{"formula": "amorphous gallium zinc oxide with an atomic Ga:Zn ratio of 1:1", "case": "hydroxyl's O at interstitial H (charge +1)", "xc": "LAK ΔSCF on r2SCAN geometries", "remark": "a learned potential made the glass; without the cell's charged background, about 0.2 eV higher per unit of positive charge; some sites include a lasting rearrangement of the glass", "core-level O 1s binding-energy shift (relative to its element's mean in the defect-free film, mean over the 5 sites where it's bonded to 3 Zn) [eV]": 1.73}
{"formula": "a (110) superlattice of rock-salt MgO and ZnO", "case": "1 and 1 cation planes in turn, stress-free, space group P4/mmm, pseudocubic axes a ≤ b", "xc": "PBEsol on r2SCAN+rVV10 geometries", "remark": "not checked against measurements", "mean Born effective charge of Mg along a [e]": 2.00, "mean Born effective charge of Mg along b [e]": 2.00, "mean Born effective charge of Mg along c [e]": 2.03, "mean Born effective charge of Zn along a [e]": 2.36, "mean Born effective charge of Zn along b [e]": 2.36, "mean Born effective charge of Zn along c [e]": 2.35}